Computed values

Q: What does HSE06 on r2SCAN geometries give for a Ga atom (bonded to 4 O; 3.96 Å from the defect) at an O vacancy holding two H (charge 0; as two H on metals; the missing O was bonded to 2 Ga and 2 Zn; nearest metals Ga at 1.8 Å, Zn at 2.1 Å, Ga at 2.7 Å, Zn at 2.7 Å and Zn at 3.6 Å) in InGaZnO4 in a low-density amorphous state at 5.24 g/cm³ (remark: such values missed their lab check; a learned potential made the glass; includes a lasting rearrangement of the glass)?
A: The C_Q (e²qQ/h) of ⁷¹Ga is 19.9 MHz.

Q: What does LAK on r2SCAN geometries give for a Ga atom (bonded to 6 O at 1.90 to 2.24 Å) in Ga2O3 with an amorphous structure (defect-free, melt-quenched sample 2) (remark: such values missed their lab check; a learned potential made the glass)?
A: The C_Q (e²qQ/h) of ⁷¹Ga is -13.8 MHz.